DFT results

| Compound | System | Functional | Remark | Pd 3d5/2 binding energy (referenced to the Fermi level, calibrated to one measured line) [eV] | Palladium 3d5/2 core-electron binding energy shift (ΔCEBE) from the same level in the substrate [eV] | Pd 3d5/2 XPS shift due to initial-state effects, measured from the substrate's own peak [eV] | Pd 3d5/2 core-level shift from the substrate line (final-state part only) [eV] |
|---|---|---|---|---|---|---|---|
| Pd(111) (clean surface) | surface Pd atom (bonded to 9 Pd, and to C of the adsorbate; 0.2 Å above the adsorbate-free surface's top heavy atom; one of 2 alike) beside reacted GaMe3 (split into CH3Ga (on Pd) and 2 × CH3 (on Pd)), adsorption density 0.95 nm⁻² | r2SCAN ΔSCF on r2SCAN+rVV10 geometries | its lab check passed, but had no case like this; other products may be lower | 335.90 | 0.81 | 0.31 | 0.50 |